Computed values

Calculations on La3BiIn4O12 (space group Pm) with DFT-HSE06 yield a crystal density of 7.597 g/cm3, a mean nearest-neighbour (NN) spacing of 2.198 Å, a lattice parameter along the a axis of 5.682 Å, a lattice parameter b of 8.228 Å, a c-axis length of 5.971 Å and a conventional unit cell angle β of 90.74 °. Calculations on MgYZn (space group P-62m) with DFT-PBEsol yield an E_form of -0.28 eV atom⁻¹. With DFT-HSE06, we obtain for the (110) orthorhombic HgGeSe surface (space group Pmn2_1) (film thickness 13.3 Å) a computed minimum direct energy gap of 1.062 eV. Calculations on triclinic In3GaSe4 (space group P-1) with HSE06+D3(BJ) yield a computed largest gap near EF of 0.776 eV and a computed occupied-unoccupied gap of 0.776 eV. Calculations on an iron-for-platinum substitution (Fe_Pt) (13-fold site) in orthorhombic Pt2PdGe (space group Fmmm) (1/16 substitution) with DFT-PBEsol yield a D(E) averaged from about 0.4 eV below to about 0.4 eV above EF of 0.417 states/eV per atom, a spin polarization near the Fermi level of -22.47 %, a total magnetization of the cell of 2.579 μ_B and a largest local magnetic moment (spin contribution) of 2.581 μ_B. With r2SCAN+D3(BJ), we obtain for a two-dimensional crystal of rhombohedral HfBiTe (space group R-3m) (2 monolayers) a mean nearest-neighbour (NN) spacing of 2.907 Å, a distance between the outermost atomic planes of 11.26 Å and a mean interlayer d-spacing of 7.391 Å. With PBEsol+U, we obtain for Ti substituting for La in hexagonal La2O3 (space group P-3m1) (1 in 18) a total magnetization of the cell of 1 μ_B. With r2SCAN+D3(BJ), we obtain for a neutral Br vacancy (site 2 of 3) in ZrBr2Cl (space group Amm2) (32-atom cell, from the pure elements) a defect formation energy of 4.21 eV.